First-principles data

- Zn3P6N12Cl in R3m, rhombohedral: r²SCAN cell volume per atom 12.7 Å^3/atom